Computed values

Formula & Symmetry & System & Theory & Remark & Result \\
\hline
Al$_{4}$P$_{3}$As & P3m1, no. 156 & - & PET-OMat-S+D3(BJ) (machine-learned potential) & - & shear modulus (Hill average) 43.47 GPa; Young's modulus (Hill average) 111.4 GPa; elastic constant C11 148.7 GPa; elastic constant C12 63.27 GPa; elastic constant C13 42.36 GPa; elastic constant C33 172.4 GPa \\
PdCuZnAl & P4mm & (110) surface, 10.7 Å film & DFT (LDA) & doubtful: it includes the strain energy of another functional's geometry & surface energy 1.72 J/m2 \\